| compound | space group | system | method | E_ads of CO (MLIP energy and geometry, no DFT relaxation) [eV] |
|---|---|---|---|---|
| Ti3Ni4Si4 | Immm | (001) surface | learned potential, on a structure that it relaxed and DFT didn't | -2.11 |